Computed values

- amorphous In-Ga-Zn oxide (In:Ga:Zn = 1:4:1), Ga atom (with a share of the trapped electrons; neighbours O at 1.88, 1.89 and 2.01 Å; nearest metal Ga at 2.43 Å; 1.48 Å from the defect) at an O vacancy (charge 0; the missing O was bonded to 3 Ga; nearest metals Ga at 1.5 Å, Ga at 1.6 Å, Ga at 2.6 Å, Ga at 3.5 Å and Zn at 3.5 Å): r2SCAN meta-GGA (remark: a learned potential made the glass) gain of s electrons in the atom's sphere (relative to the same atom without the defect) 0.11
- amorphous In-Ga-Zn-O (In:Ga:Zn = 1:1:2), Ga atom (with a share of the trapped electrons; neighbours O at 1.89, 1.91 and 1.92 Å; nearest metal Zn at 2.45 Å; 3.36 Å from the defect) at interstitial H (charge -1; as a hydroxyl; nearest metals Zn at 2.5 Å, Zn at 2.6 Å, Ga at 2.7 Å, In at 2.9 Å and Zn at 3.0 Å): r2SCAN meta-GGA (remark: a learned potential made the glass; metals trap two of the electrons, and in HSE06 such forms are almost never as stable as charge +1; includes a lasting rearrangement of the glass) gain of s electrons in the atom's sphere (relative to the same atom without the defect) 0.11
- amorphous Ga-Zn-O with Ga:Zn = 1:2, Ga atom (with a share of the trapped electrons; neighbours O at 1.86, 1.87 and 1.92 Å; nearest metal Ga at 2.62 Å; 1.56 Å from the defect) at an O vacancy (charge 0; the missing O was bonded to 3 Ga and 1 Zn; nearest metals Ga at 1.6 Å, Ga at 1.7 Å, Ga at 2.1 Å, Zn at 2.4 Å and Ga at 3.1 Å): r2SCAN meta-GGA (remark: a learned potential made the glass) gain of s electrons in the atom's sphere (relative to the same atom without the defect) 0.07
- amorphous Ga-Zn oxide (Ga:Zn = 1:5), Zn atom (with a share of the trapped electrons; neighbours O at 1.92 and 2.15 Å; nearest metal Zn at 2.45 Å; 2.73 Å from the defect) at interstitial H (charge -1; as a hydroxyl; nearest metals Ga at 2.4 Å, Zn at 2.6 Å, Zn at 2.7 Å, Zn at 2.8 Å and Zn at 2.8 Å): r2SCAN meta-GGA (remark: a learned potential made the glass; metals trap two of the electrons, and in HSE06 such forms are almost never as stable as charge +1; includes a lasting rearrangement of the glass) gain of s electrons in the atom's sphere (relative to the same atom without the defect) 0.15
- amorphous In-Ga-O with In:Ga = 1:1, In atom (with a share of the trapped electrons; neighbours O at 2.07, 2.25, 2.27 and 2.30 Å; nearest metal In at 2.75 Å; 1.87 Å from the defect) at an O vacancy with one H 2.5 Å away (charge -1; as H on metal; the missing O was bonded to 3 In; the metals nearest to the vacant site are In at 1.6 Å, In at 1.9 Å, In at 2.2 Å, Ga at 3.2 Å and In at 3.5 Å): r2SCAN meta-GGA (remark: a learned potential made the glass; metals trap two of the electrons, and in HSE06 such forms are almost never as stable as charge +1) gain of s electrons in the atom's sphere (relative to the same atom without the defect) 0.10
- melt-quenched amorphous InGaZnO$_4$ (quench rate 3 K/ps), Ga atom (with a share of the trapped electrons; neighbours O at 1.89, 1.95 and 1.95 Å; nearest metal In at 2.66 Å; 1.56 Å from the defect) at an O vacancy holding one H (charge -1; as H on metal; the missing O was bonded to 1 In, 1 Ga and 1 Zn; nearest metals Ga at 1.6 Å, In at 1.9 Å, Zn at 1.9 Å, Ga at 3.2 Å and In at 3.5 Å): r2SCAN meta-GGA (remark: a learned potential made the glass; metals trap two of the electrons, and in HSE06 such forms are almost never as stable as charge +1; includes a lasting rearrangement of the glass) gain of s electrons in the atom's sphere (relative to the same atom without the defect) 0.12
- amorphous In-Ga-Zn-O (In:Ga:Zn = 1:2:1), In atom (with a share of the trapped electrons; neighbours O at 2.15, 2.17, 2.25 and 2.30 Å; nearest metal Ga at 2.76 Å; 2.13 Å from the defect) at an O vacancy with one H 3.9 Å away (charge -1; as H on metal; the missing O was bonded to 2 Ga and 1 Zn; the metals nearest to the vacant site are Ga at 1.3 Å, Ga at 2.1 Å, In at 2.1 Å, Ga at 3.3 Å and Ga at 3.4 Å): r2SCAN meta-GGA (remark: a learned potential made the glass; metals trap two of the electrons, and in HSE06 such forms are almost never as stable as charge +1) gain of s electrons in the atom's sphere (relative to the same atom without the defect) 0.14
- amorphous In-Ga-O with In:Ga = 1:5, Ga atom (with a share of the trapped electrons; neighbours O at 1.96, 2.00 and 2.15 Å; nearest metal In at 2.96 Å; 3.25 Å from the defect) at an O vacancy holding one H (charge -1; as H on metal; the missing O was bonded to 3 Ga; nearest metals Ga at 2.0 Å, Ga at 2.2 Å, Ga at 2.2 Å, Ga at 3.4 Å and In at 3.5 Å): r2SCAN meta-GGA (remark: a learned potential made the glass; it may ionize in a larger cell; metals trap two of the electrons, and in HSE06 such forms are almost never as stable as charge +1) gain of s electrons in the atom's sphere (relative to the same atom without the defect) 0.28